First-principles data

We ran r²SCAN on zirconium gallium germanide (ZrGaGe) (space group Cmcm) and found that its plasma frequency is 4.85 eV, its rms electron group velocity at E_F is 6.45 ×10⁵ m/s, its λ × ρ_0 is 14.5 ×10⁻¹⁶ Ω m², its ω_p,min is 3.85 eV, its highest plasma frequency ω_p in any direction is 5.30 eV and its ρλ along the most favorable axis is 11.5 ×10⁻¹⁶ Ω m². We ran r2SCAN+rVV10 on K2Mn2C12O12·2H2O (space group P21/c) and found that its m_e* at 6° from the ab-plane normal is 32 mₑ, its electron effective mass along [010] is 39 mₑ and its m_e* (6° from [100]) is 50 mₑ. When europium gadolinium hydride (EuGdH4) (space group P4/mmm) is calculated with r²SCAN, the density of states at the Fermi level is 0.36 per eV per atom. When SbAsTe3 (space group C2/m) is calculated with r2SCAN+rVV10, the closest As–Te contact distance is 2.66 angstrom and the closest Sb–Te contact distance is 2.97 angstrom. When Rb2Ce2MgSe6 (space group C2/m) is calculated with r2SCAN+rVV10 shifted to the HSE06 gap, the refractive index along c* at a wavelength of 589 nm is 2.43, the RI at 589 nm (along b) is 3.13 and the refractive index n along [100] at λ = 589 nm is 3.15. When TlPb2CeBr8 (space group P2/m) is calculated with r2SCAN+U, the E_above_hull is 47 meV/atom and the mass density is 5.02 g/cm3. We ran r2SCAN+rVV10 shifted to the HSE06 gap on cesium scandium bromide (CsScBr4) (space group C2/c) and found that its zero-frequency electronic refractive index is 1.82, its electronic contribution to the dielectric constant is 3.30, its real refractive index (589 nm) is 1.86, its long-wavelength birefringence is 0.042, its birefringence Δn at 589 nm is 0.051 and its Abbe number is 23. We ran r2SCAN+U on calcium manganese fluoride (Ca2MnF6) (space group P42/mnm) and found that its closest Mn–F contact distance is 2.13 angstrom and its closest Ca–F contact distance is 2.24 angstrom. We ran r²SCAN on intermetallic ZrNiZn4 (space group Pmma) and found that its hyperbolic spectral bandwidth Δ(ħω) is 0.00 eV and its average interband contribution to Im(ε) in the 800–2500 nm range is 34. When intermetallic ZrRhCuGa (space group F-43m) is calculated with r²SCAN, the closest Rh–Ga contact distance is 2.71 angstrom, the closest Zr–Cu contact distance is 2.71 angstrom and the closest Zr–Rh contact distance is 2.71 angstrom. When Mg2Rh4AlGe (space group P4/mmm) is calculated with r²SCAN, the orbital-resolved DOS at E_F for Rh 4d (eV⁻¹ per Rh atom) is 0.25, the orbital-resolved DOS at E_F for Al 3p (eV⁻¹ per Al atom) is 0.11, the orbital-resolved DOS at E_F for Ge 4s (eV⁻¹ per Ge atom) is 0.021 and the orbital-resolved DOS at E_F for Ge 4p (eV⁻¹ per Ge atom) is 0.13. We ran r²SCAN on chromium telluride (Cr2Te3) (space group P-31c) and found that its CIELAB lightness L* is 67, its CIE 1976 a* coordinate is -1, its CIELAB b* is 1 and its CIELAB chroma C* is 1. We ran r²SCAN on CaCo2GeSi (space group I4mm) and found that its shear modulus is 80.9 GPa, its modulus of elasticity is 196 GPa, its Poisson's ratio (μ) is 0.21, its mass density is 5.61 g/cm3, its bulk modulus of elasticity is 110 GPa and its elastic anisotropy (universal index) is 0.22. When thallium yttrium plutonium chloride (TlYPuCl6) (space group P-31c) is calculated with r2SCAN+U, the closest Y–Cl contact distance is 2.65 angstrom, the closest Pu–Cl contact distance is 2.87 angstrom and the closest Tl–Cl contact distance is 3.22 angstrom. We ran HSE on vanadium molybdenum sulfide (V2MoS6) (space group C2/m) and found that its calculated E_g is 0.00 eV. We ran r2SCAN+rVV10 on Cs2Tl3Cl5 (space group C2/m) and found that its V/N is 35.7 A^3/atom.